Computed values

Q: What does r2SCAN give for Y4AuZn3 (P4/mmm) (remark: metallic, and in good metals electrons carry most of the heat)?
A: The B/G is 1.88, the P-wave velocity V_P is 4.21 km s⁻¹, the v_t is 2.35 km s⁻¹, the v_m is 2.62 km s⁻¹, the Debye temperature (Θ_D) is 275 K and the minimum lattice thermal conductivity κ_min is 0.62 W/mK.

Task: estimate the r2SCAN result for Mg2TaN3 (Cmc21).
Answer: B/G 2.26, P-wave velocity V_P 6.02 km s⁻¹, v_t 3.17 km s⁻¹, v_m 3.55 km s⁻¹, Debye temperature (Θ_D) 447 K and minimum lattice thermal conductivity κ_min 1.2 W/mK